Computed values

At the RPBE//rev-vdW-DF2 level, the reaction Ir(C2H4)(Cp)* → Ir(Cp)* + C2H4* on Ir(100) (remark: this method puts whole depositions too far uphill; an adsorbate's ring lies on the surface, and has nearly left its metal) shows a reaction energy (each species adsorbed separately) of -0.82 eV.
At the r2SCAN level, an O atom (bonded to 3 Ga; 3.89 Å from the defect) at an O vacancy with one H 3.6 Å away (charge -1; as H on metal; the missing O was bonded to 1 In and 2 Ga; the metals nearest to the vacant site are In at 1.5 Å, Ga at 1.7 Å, In at 2.5 Å, Ga at 3.0 Å and Ga at 3.3 Å) in amorphous In-Ga oxide (In:Ga = 1:2) (remark: such values missed their lab check; a learned potential made the glass; metals trap two of the electrons, and in HSE06 such forms are almost never as stable as charge +1) shows a quadrupole coupling C_Q of ¹⁷O of 5.87 MHz and a field-gradient asymmetry η of 0.55.
According to r2SCAN+rVV10//rev-vdW-DF2, the loss of one H atom from adsorbed CH₃N(CH₃)CH₂CH₂N to the Co/Si-terminated CoSi₂(110) surface, leaving CH₃N(CH₂)CH₂CH₂N* and H* (remark: the same calculation in rev-vdW-DF2 missed its lab check) has an activation barrier from the adsorbed reactant of 1.04 eV.
According to rev-vdW-DF2 on r2SCAN+rVV10 geometries, one Nb atom on suspended single-layer 1T-HfSe₂ with a closest-spaced pair of V_Se, one per face (remark: not checked against measurements; the empty opening is metastable) has a barrier to pass through the sheet from where it lands of 1.25 eV.
At the harmonic transition-state theory on r2SCAN+rVV10//rev-vdW-DF2 level, the step (CH₃)₂NNH₂* → CH₃N(CH₂)NH₂* + H* on hfac-precovered Rh(111) (1.3 hfac/nm²) (1.57 nm² cell, hfac: hexafluoroacetylacetonate) (remark: the same calculation in rev-vdW-DF2 missed its lab check on clean surfaces' barriers; the slab's lower magnetic state isn't used; may be too fast, as any rise to the separated fragments isn't counted) shows a log10 of the forward rate constant in s⁻¹ (200 °C) of 7.1, a log10 of the forward rate constant in s⁻¹ (300 °C) of 8.1 and a log10 of the forward rate constant in s⁻¹ (400 °C) of 8.7.
According to transition-state theory on ωB97M-V//r2SCAN+rVV10, the etch step (*Ge)3GeCl + H2O(g) → (*Ge)2GeCl(OH) + *GeH (H2O breaking the Ge-Ge back bond) on Ge(111):H with one H per top Ge (surface area of 1.25 nm² per cell) (remark: r2SCAN+rVV10 missed its lab check on barriers) has a log10 of the rate of crossing the barrier in s⁻¹ (from the gas at 1 Torr, per free site, 25 °C) of -32.7, a log10 of the rate of crossing the barrier in s⁻¹ (from the gas at 1 Torr, per free site, 250 °C) of -17.8, a log10 of the rate of crossing the barrier in s⁻¹ (from the gas at 1 Torr, per free site, 600 °C) of -9.6, a log10 of the rate constant of crossing the barrier in s⁻¹ (from the adsorbed state, 25 °C) of -26.7 and a log10 of the rate constant of crossing the barrier in s⁻¹ (from the adsorbed state, 250 °C) of -10.8.
According to DD-r2SCAN, a substitutional Tc impurity at the Zr site in baddeleyite (ZrO₂) (μ_tot(q = +2) = 1 μB, μ_tot(q = +1) = 2 μB) (remark: such values missed their lab check) has an emission width at 0 K (electron capture at charge +2) of 0.55 eV.
According to HSE06 + transition-state theory with r2SCAN prefactors, a-In-Mg-Zn-O (In:Mg:Zn = 3:1:2) containing an H_i defect (avg. over sites) (remark: a learned potential made the glass; not checked against measurements) has a log10 of the lowest-barrier hop's rate per second (charge +1, the proton moves to another O, at 100 °C) of 6.4, a log10 of the lowest-barrier hop's rate per second (charge +1, the proton moves to another O, at 250 °C) of 8.2 and a log10 of the lowest-barrier hop's rate per second (charge +1, the proton moves to another O, at 400 °C) of 9.1.